Calculated properties

Task: estimate the r²SCAN+U+rVV10 fit to orders result for CsCoCl₃ (cesium trichlorocobaltate(II)) (Pm-3m, cubic).
Answer: spin-wave bandwidth from exchange constants fitted to magnetic orderings 44 meV, Curie-Weiss temperature from energy mapping -308 K and magnon velocity from energy mapping 19.0 km s⁻¹
In experiments on CsCoCl3 (P63/mmc), the Curie-Weiss temperature is -100 K.

Task: estimate the r²SCAN+rVV10 result for Sr(OCN)₂ (Fdd2, orthorhombic).
Answer: crystallographic density D_x 2.83 g/cm^3, energy relative to competing phases 127 meV/atom and cohesive energy (E_coh) 5.95 eV per atom

Q: What does r2SCAN give for K₂IrH₆ (Fm-3m, cubic)?
A: The total magnetic moment per atom is 0.11 Bohr magnetons per atom.

Q: What does r2SCAN give for NiBeB (Cmcm, orthorhombic)?
A: The bulk elastic modulus is 201 GPa.